| Compound | Symmetry | Case | Theory | Remark | Highest Γ-point phonon frequency [cm^-1] |
|---|---|---|---|---|---|
| Al₂AsP | R3m | -2.4% equibiaxial strain in (0001) | PET-MAD-S 1.6 (machine-learned potential) | without LO-TO splitting | 432 |
| Se₄SiSn | F4̄3m | - | revPBE | without LO-TO splitting | 333 |